Computed values

formula  space group  system  expt.  theory  remark  result
ordered AlSb0.75As0.25  P-43m, no. 215  -  -  PBEsol  -  CBM effective mass 0.17 mₑ
Ba2ScNbO6  P4/mmm  -0.5% uniaxial strain along [110]  -  r2SCAN  -  cell volume per atom 14.0 Å3/atom
ordered ZnS0.8Te0.2  R3m, no. 160  -  -  Stillinger-Weber (force field)  -  lowest zone-center optical phonon frequency (negative if imaginary) 45.44 cm⁻¹
MoReSe4  P-6m2  -  -  LDA  -  DOS near E_F (about ±0.2 eV) 0.526 states/eV per atom
Cd2Hg2SeSTe2  Pmm2  -0.75% biaxial strain in the (010) plane  -  PBEsol  -  calculated bandgap energy 0.00 eV
Mn2Co3Ni3  Pmm2, no. 25  +2.25% shear strain between [100] and [001]  -  r2SCAN  -  DOS near E_F (about ±0.2 eV) 0.720 states/eV per atom; spin polarisation near the Fermi level -32.02 %; maximum local spin moment 3.349 Bohr magnetons
Sc2GaN3  I4/mmm  on the lattice of Sc2InN3  -  HSEsol  -  calculated bandgap energy 1.63 eV
VWS2Se2  -  2D sheet, on the lattice of NbWS2Se2  -  PBE+rVV10L  doubtful: the average over energy may be far from the value at the Fermi level itself, and can even change the other way  DOS near E_F (about ±0.2 eV) 0.453 states/eV per atom
tetragonal ZrO2  -  +3% uniaxial strain along [110], other dimensions held  -  rigid-ion Morse (force field)  doubtful  E_strained − E_unstrained 19.73 meV per atom; uniaxial stress σ (positive in tension) 18.70 GPa
Li2MnO2  P-3m1, no. 164  +0.5% uniaxial strain along [0001]  -  SCAN  -  maximum local spin moment 4.513 Bohr magnetons
WZ AlAs  -  +1% biaxial strain in the (0001) plane  unstrained AlAs (F-43m): static permittivity = 10.06 (300 K)  PBE  -  ε_s 11.7
CaMnSb2  P4/nmm, no. 129  -  -  PBE  -  net magnetic moment μ 0.00 μB/atom
HfZrSi2O8  P2, no. 3  -  -  MACE-MPA-0 (machine-learned potential)  -  formation energy per atom -3.01 eV/atom
Sb2Te3  -  2D sheet, +4% uniaxial strain in its plane, at right angles to a shortest lattice vector, other dimensions held  -  HSE06@PBE  -  E_vac − E_CBM 3.88 eV
BiSbS3  -  sheet  -  PBE+D3(BJ)  -  E_vac − E_CBM 5.24 eV
Cr3SnO  P-4m2, no. 115  -  -  PET-OMat-S (machine-learned potential)  doubtful  cell volume per atom 16.5 Å3/atom